DFT results

Task: estimate the ωB97M-V//ωB97X-D3(BJ) result for gaseous RuO⁺ (doublet, cation of: ruthenium monoxide) (remark: a ground state's spin is unsure).
Answer: electronic energy of the quartet relative to the doublet 0.01 eV

Task: estimate the r²SCAN result for a Zn atom (bonded to 4 O; 3.45 Å from the defect) at interstitial H (charge -1; as H on metal; nearest metals Zn at 1.7 Å, In at 1.7 Å, Zn at 2.5 Å, In at 3.1 Å and In at 3.3 Å) in amorphous In-Ga-Zn oxide (In:Ga:Zn = 5:1:3) (remark: not checked against measurements; a learned potential made the glass; usually not the lowest form at this charge; without the cell's charged background, about 0.2 eV higher per unit of positive charge; with the core hole its sign may differ).
Answer: initial-state Zn 1s binding-energy shift (relative to its element's mean in the defect-free film) -0.06 eV and initial-state Zn 1s binding-energy shift (relative to the same atom without the defect) -0.04 eV

Task: estimate the r²SCAN result for polar orthorhombic (space group No. 29) HfO<sub>2</sub> co-substituted with Al (12.5% of cation sites) and Ce (6.25% of cation sites) plus compensating O-site vacancies (3.12% of O sites) (stress-free, one SQS (Hf<sub>26</sub>Al<sub>4</sub>Ce<sub>2</sub>O<sub>62</sub>), homogeneous switching, polar layers become spacers and spacers become polar) (remark: not checked against measurements).
Answer: switching barrier 21.3 meV per formula unit, energy of the reversed state relative to the start, with the dopants left in place 10.2 meV per formula unit and spontaneous polarization (half the charge switched along c) 35.1 μC/cm²

Q: What does RPBE//r²SCAN+rVV10 give for the reaction C5HF6O2* + H2 → Hhfac + H* at a full inhibitor layer of hexafluoroacetylacetone (enol) (bound by Hhfac → C5HO2F6* + ½ H2; 2.0 per nm²) on bare W(110) surface (1.48 nm² periodic slab model) (remark: r2SCAN+rVV10 missed its lab check on layers' densities and losses)?
A: The transition-state energy (relative to the separated reactants) is 1.02 eV, the largest barrier from a minimum on the path itself is 1.98 eV, the reaction energy (from the separated reactants to the adsorbed products) is 0.47 eV, the reaction energy (from the separated reactants to the separated products) is 0.74 eV and the desorption energy of the gaseous product is 0.28 eV.

Q: What does r²SCAN+rVV10//rev-vdW-DF2 give for the reaction CCHCH2CCCH2CHC* → CCHCH2CCCHCHC* + H* on Ir(211) (remark: not checked against measurements)?
A: The reaction energy (each species adsorbed separately) is -0.85 eV.

Task: estimate the r²SCAN+rVV10 result for SiCl<sub>4</sub> on hydroxylated w-ZnO(0001) with 5.6 bridge-bonded OH per nm² (not dissociated, surface concentration 0.92E14 cm-2) (remark: the slab has an unscreened polarization field; at best metastable, as a reacted form is lower in r2SCAN+rVV10; a bond of the surface opens).
Answer: deformation energy of the surface 1.25 eV, deformation energy of the adsorbate 2.40 eV, interaction energy of the deformed adsorbate and surface -5.50 eV, nonlocal dispersion term of the adsorption energy -0.45 eV, zero-point energy change on adsorption 0.02 eV and highest harmonic wavenumber of the adsorbate 719 cm-1

Q: What does transition-state theory on rev-vdW-DF2//r²SCAN+rVV10 give for MoCl5 adsorbed on a full inhibitor layer of pyridine (bound by pyridine → C5H4N* + ½ H2; 4.7 per nm²), less one molecule per cell, on bare Cu(111) surface (cell footprint 1.48 nm², gas pressure set to 10 Pa) (remark: not checked against measurements; with estimated vibrations)?
A: The log10 of the equilibrium fractional coverage by the intact molecule, ignoring reactions (400 °C) is 0.0.

Task: estimate the optB88-vdW//r²SCAN+rVV10 result for hexafluoroacetylacetone (enol) adsorbed on a-Si<sub>3</sub>N<sub>4</sub> with 4.3 NH<sub>2</sub>/nm² and 4.3 NH/nm² (1.16 nm² periodic slab model) (remark: not checked against measurements; one patch of a glass that a learned potential made; the slab has a lower form).
Answer: molecular adsorption energy (negative if bound) -0.96 eV